Computed values

r2SCAN+rVV10 predicts that Fe2AsBr [P-6m2] has a magnetization M of 1.4 μB/atom. LDA (VWN) predicts that ZnCdEu2 [P4/mmm] has a theoretical VBM–CBM gap of 0.0 eV. rVV10 predicts that Co3Hf3GeSi2 [P-62m] has a theoretical VBM–CBM gap of 0.0 eV. GW (G₀W₀@LDA) gives rutile MgF2 [P42/mnm] (started as rutile) a theoretical VBM–CBM gap of 12.1 eV. Experimentally, it has a band gap of 12.0 eV. GGA-PBE predicts that MgCo2O4 [Fd-3m] (started as I41/amd) has a theoretical lowest direct bandgap of 0.896 eV. GGA-PBEsol predicts that TaSbSe5 [I4mm] has a ΔEf of 0.1 eV/atom. GGA-PBEsol gives Si2CGe [R3m] (+3% axial strain in the [0001] direction) (remark: doubtful) a mean magnitude of the group velocity on the Fermi surface of 8.631 10⁵ m/s. GFN1-xTB (tight binding) predicts that MoWS4 [P-6m2] (-2% axial strain in the [1-100] direction) (remark: doubtful: it relaxed to a cell whose proportions differ from the given one's by over 8%) has an elastic strain energy of 3.775 meV/atom and a uniaxial stress (tension positive) of -3.554 GPa. GGA-PBE gives cobalt(II) selenide [Cmcm] a lattice constant a of 3.626 Å, a b of 6.274 Å, a unit cell dimension c of 5.217 Å, a mass per unit volume of 7.717 g cm⁻³, a ⟨dNN⟩ of 2.463 Å and a shortest Se–neighbor distance in the first coordination shell of 2.463 Å. In the lab, CoSe (P63/mmc) shows a density of 7.65 g/cm³ (288 to 298 K). GGA-PBE predicts that VWO4 [I-4m2] (initial structure: F222) has a mass per unit volume of 6.778 g cm⁻³, a ⟨dNN⟩ of 1.966 Å, a lattice constant a of 3.912 Å, a unit cell dimension c of 9.566 Å and a smallest separation between any tungsten atom and another atom of 1.947 Å. GGA-PBE predicts that ZnMgO2 [Pmn2_1] has a maximum distance from Mg to its first-shell neighbors of 1.995 Å. HSE06@PBE predicts that scheelite-type KO4I (fixed KO4Br cell) has a theoretical lowest direct bandgap of 4.105 eV. LAK gives In2AuAg5 [C222] (-1.6% axial strain in the [010] direction) (remark: doubtful: the k-mesh, or the interpolation on it, may be too coarse) a N(E) within ~0.2 eV of EF of 0.291 states/eV per atom. DFT-LDA predicts that Ag3Pt3Si2 [Pmmm] (on the lattice of Pd3Pt3Si2) has a theoretical VBM–CBM gap of 0.0 eV. PBE+D3 predicts that Ga4P3As [Amm2] (at 6 GPa) has a cell volume per atom of 20 Å³/atom. GGA-PBEsol gives Cu2CaSrO4 [P4/mmm] (biaxially strained by -2% in the (110) plane) a cell volume per atom of 12 Å³/atom.